Computed values

An O atom (neighbours Ga at 1.85 Å (which has 4 O), Zn at 1.95 Å (5 O), Ga at 2.00 Å (5 O)) in amorphous InGaZnO4 (defect-free, quenched sample 6, 1 eV broadening, energy scale calibrated to ZnO's measured peak) was studied in r2SCAN with a full core hole (remark: such values missed their lab check; a learned potential made the glass), where its onset of the O K-edge absorption (where the cross-section reaches 0.25 Mb) equals 532.00 eV, its centroid of the O K-edge absorption (over 528 to 548 eV) equals 538.81 eV, its peak energy of the O K-edge absorption (1st of 3 peaks) equals 534.7 eV, its peak energy of the O K-edge absorption (2nd of 3 peaks) equals 538.7 eV and its peak energy of the O K-edge absorption (3rd of 3 peaks) equals 543.1 eV.